First-principles data

With HSEsol, we obtain for Cu<sub>3</sub>Sn<sub>2</sub>Si<sub>3</sub>P<sub>6</sub> (space group I-43m) a volume of 18 Å³/atom. With DFT (r2SCAN), we obtain for MgSi2C2 (space group R-3m) a volume of 11 Å³/atom.